We ran BLYP on cubic NbRuCu4 in F-43m, no. 216 and found that its volume is 13.7 A^3/atom.